DFT results

compound; space group; method; average volume per atom [Å³ per atom]
tetragonal lithium niobium sulfide Li3NbS4; I-42m, No. 121; r2SCAN meta-GGA; 21.8